r2SCAN meta-GGA run on monoclinic Y6C2Se3S (space group #12) finished: unscreened plasma energy of free electrons = 3.26 eV, least unscreened plasma energy over polarisations = 2.85 eV, lowest plasmon = 16.89 eV, sunlight absorbed by an opaque piece = 66 %, daylight through a 10 nm film = 57 %, width of hyperbolic range = 0.03 eV
r2SCAN meta-GGA run on hexagonal La6NiGa2 (space group #189) finished: unscreened plasma energy of free electrons = 2.56 eV, least unscreened plasma energy over polarisations = 1.98 eV, lowest plasmon = 11.75 eV, plasmonic quality −ε1/ε2 at 633 nm = 0.50, sunlight absorbed by an opaque piece = 32 %, daylight through a 10 nm film = 23 %
r2SCAN meta-GGA run on LaIrCuGa2 (space group P4/nmm) finished: unscreened plasma energy of free electrons = 4.39 eV, least unscreened plasma energy over polarisations = 4.08 eV, lowest plasmon = 13.33 eV, plasmonic quality −ε1/ε2 at 633 nm = 0.17, sunlight absorbed by an opaque piece = 40 %, daylight through a 10 nm film = 25 %
r2SCAN meta-GGA run on tetragonal Pd5AuTe (space group #123) finished: unscreened plasma energy of free electrons = 4.95 eV, least unscreened plasma energy over polarisations = 4.58 eV, lowest plasmon = 22.16 eV, plasmonic quality −ε1/ε2 at 633 nm = 0.38, sunlight absorbed by an opaque piece = 35 %, daylight through a 10 nm film = 24 %